With r²SCAN molecular dynamics, we obtain for the recoil ejection of Br from the surface of initially bare monoclinic HfO2(-111), then modified (O replaced by 2 Br: 3.1 per nm²) (single recoil event of 4.961 eV, outermost Br knocked outward at 0° to the surface normal, 1 Br-Hf bond to the substrate, 1.31 nm² supercell at 0 K) (remark: the fragment may still share charge with the slab where its flight was stopped) a m(Br) within the atomic spheres at t = 15.94 fs of 0.00 μB, a m(Br) within the atomic spheres at t = 33.5 fs of 0.00 μB, a m(Br) within the atomic spheres at t = 51.5 fs of 0.00 μB, a m(Br) within the atomic spheres at t = 72.5 fs of 0.00 μB and a m(Br) within the atomic spheres at t = 93.49 fs of 0.00 μB.
Calculations on the recoil ejection of Br from the surface of initially clean Mo(110) with 4.8 Br atoms added per nm² (outermost Br atom with 3 Br-Mo bonds to the surface, 4.395 eV recoil along the outward surface normal, 0.84 nm² cell, 0 K, single trajectory) with r²SCAN molecular dynamics (remark: the fragment may still share charge with the slab where its flight was stopped) yield a m(Br) within the atomic spheres at t = 16.59 fs of 0.00 μB, a m(Br) within the atomic spheres at t = 35.61 fs of 0.00 μB, a m(Br) within the atomic spheres at t = 53.97 fs of 0.00 μB, a m(Br) within the atomic spheres at t = 79.98 fs of 0.00 μB, a m(Br) within the atomic spheres at t = 111.11 fs of 0.00 μB and a m(Br) within the atomic spheres at t = 140.53 fs of 0.00 μB.